NbCu3Al in Cmcm by SG4 → energy of formation -0.07 eV per atom
tetragonal V₃Mo₄ intermetallic in I4/mmm by PBEsol → energy of formation -0.13 eV per atom
orthorhombic nickel antimonide (Ni₃Sb₂) in Ibam by HSE06 → energy of formation -0.20 eV per atom
monoclinic TiSnS₂Se₂ in C2/m by r²SCAN+rVV10 → energy of formation -0.91 eV per atom
hexagonal UPdAl intermetallic in P-62m by BEEF-vdW (remark: doubtful: it includes the strain energy of another functional's geometry) → energy of formation -0.40 eV per atom
monoclinic C₂H₃HgClN in P2₁/m by vdW-DF-cx (remark: doubtful: it includes the strain energy of another functional's geometry) → energy of formation 0.02 eV per atom
hexagonal Nb₆NiBi₂ intermetallic in P-62m by HSE06 → energy of formation 0.04 eV per atom
trigonal lithium lanthanum antimonide (Li₃LaSb₂) in P-3m1 by r2SCAN → energy of formation -1.05 eV per atom
Ta3Hf4 in I4/mmm by HSE06 → energy of formation 0.25 eV per atom
trigonal Al₆TeSe₂S₃ in P3m1 by MACE-MPA-0+D3(BJ) (machine-learned potential) → energy of formation -0.67 eV per atom
tetragonal uranium tin oxide (USnO₄) in I4₁/amd by PBEsol → energy of formation -2.29 eV per atom
orthorhombic molybdenum manganese aluminum boride (MoMn₂AlB₄) in Pmmm by r2SCAN → energy of formation -0.38 eV per atom